| Formula | System | Theory | Remark | Result |
|---|---|---|---|---|
| amorphous SiO<sub>2</sub> surface bearing 4.1 OH groups per nm² | reaction O-H* + WCl5 → O-WCl4* + HCl at a full inhibitor layer of (dimethylamino)trimethylsilane (bound by SiMe3(NMe2) + H* → SiC3H9* + C2H7N; 2.8 per nm²), less one molecule per cell,, supercell area 1.45 nm², p<sub>gas</sub> = 10 Pa | transition-state theory on r²SCAN+rVV10 | not checked against measurements; from a constrained structure, not a true saddle; one patch of a glass that a learned potential made; the slab has a lower form; with estimated vibrations | log10(r<sub>net</sub> / s⁻¹) per site at 250 °C, competing reactions neglected 1.2; log10(r<sub>net</sub> / s⁻¹) per site at 400 °C, competing reactions neglected 0.9; log10(r<sub>net</sub> / s⁻¹) per site at 550 °C, competing reactions neglected 0.7 |
| bare Ru(0001) surface | reaction [C2H3O2]* + Ta(NMe2)5 → NMe2* + [C2H3O2]Ta(NMe2)4* (Ta(NMe2)5 = pentakis(dimethylamido)tantalum) at a full inhibitor layer of acetic acid (bound by AcOH → C2H3O2* + ½ H2; 7.6 per nm²), supercell area 1.57 nm², p<sub>gas</sub> = 10 Pa | transition-state theory on rev-vdW-DF2//r²SCAN+rVV10 | not checked against measurements; a surface atom is drawn up, over an unknown barrier; from a constrained structure, not a true saddle; the final products' energy is unknown; with estimated vibrations | log10(r<sub>net</sub> / s⁻¹) per site at 150 °C, competing reactions neglected -86.8; log10(r<sub>net</sub> / s⁻¹) per site at 250 °C, competing reactions neglected -71.5; log10(r<sub>net</sub> / s⁻¹) per site at 350 °C, competing reactions neglected -61.0 |
| amorphous Al<sub>2</sub>O<sub>3</sub> surface bearing 7.2 OH groups per nm² | reaction O-H* + MoO2Cl2 → O-MoO2Cl* + HCl at a full inhibitor layer of benzotriazole (bound by benzotriazole + OH* → C6H4N3* + H2O; 3.6 per nm²), less one molecule per cell,, supercell area 1.11 nm², p<sub>gas</sub> = 10 Pa | transition-state theory on rev-vdW-DF2//r²SCAN+rVV10 | not checked against measurements; one patch of a glass that a learned potential made; the slab has a lower form; with estimated vibrations | log10(r<sub>net</sub> / s⁻¹) per site at 250 °C, competing reactions neglected 0.3; log10(r<sub>net</sub> / s⁻¹) per site at 400 °C, competing reactions neglected -0.1; log10(r<sub>net</sub> / s⁻¹) per site at 550 °C, competing reactions neglected -0.3 |
| a-Si<sub>3</sub>N<sub>4</sub> with an areal density of 4.3 per nm² for NH<sub>2</sub> and 4.3 per nm² for NH | reaction Mo(CO)6 → MoC6O6(NH2)* (in which the surface's Si-N bond parts, with what it took from the surface in brackets) at a full inhibitor layer of trichloro(propyl)silane (bound by Si(nPr)Cl3 + H* → SiC3H7Cl2* + HCl; 2.6 per nm²), supercell area 1.16 nm², p<sub>gas</sub> = 10 Pa | transition-state theory on r²SCAN+rVV10 | not checked against measurements; a higher saddle may lie on the way; an unconfirmed saddle; its edge-sharing tetrahedra may be unusually reactive; one patch of a glass that a learned potential made; the product can fall back, so it assumes a further step that takes 1 s; the slab has a lower form; with estimated vibrations | log10(r<sub>net</sub> / s⁻¹) per site at 150 °C, competing reactions neglected -32.7; log10(r<sub>net</sub> / s⁻¹) per site at 250 °C, competing reactions neglected -26.6; log10(r<sub>net</sub> / s⁻¹) per site at 350 °C, competing reactions neglected -23.9 |
| amorphous HfO<sub>2</sub> surface bearing 6.7 OH groups per nm² | reaction O-H* + HfI4 → O-HfI3* + HI at a full inhibitor layer of butanethiol (bound by BuSH + OH* → C4H9S* + H2O; 3.3 per nm²), supercell area 1.19 nm², p<sub>gas</sub> = 10 Pa | transition-state theory on rev-vdW-DF2//r²SCAN+rVV10 | not checked against measurements; one patch of a glass that a learned potential made; with estimated vibrations | log10(r<sub>net</sub> / s⁻¹) per site at 150 °C, competing reactions neglected -6.6; log10(r<sub>net</sub> / s⁻¹) per site at 250 °C, competing reactions neglected -5.7; log10(r<sub>net</sub> / s⁻¹) per site at 350 °C, competing reactions neglected -5.1 |
| bare W(110) surface | reaction RuCpEt(CO)2 → C9H9O2Ru* + H* (by C-H scission; RuCpEt(CO)2 = dicarbonyl(cyclopentadienyl)(ethyl)ruthenium), supercell area 1.13 nm², p<sub>gas</sub> = 10 Pa | transition-state theory on rev-vdW-DF2//r²SCAN+rVV10 | this method missed its lab check on sticking probabilities | log10(r<sub>net</sub> / s⁻¹) per site at 150 °C, competing reactions neglected 4.2; log10(r<sub>net</sub> / s⁻¹) per site at 250 °C, competing reactions neglected 4.2; log10(r<sub>net</sub> / s⁻¹) per site at 350 °C, competing reactions neglected 4.1; log10(r<sub>net</sub> / s⁻¹) per site at 450 °C, competing reactions neglected 4.1 |